First-principles data

Formula  Symmetry  Theory  ρ<sub>calc</sub> [g/cc]  Energy above the lowest-energy combination of other phases [meV per atom]
AgAu7(SeO3)8  P-1  optB86b-vdW  6.65  45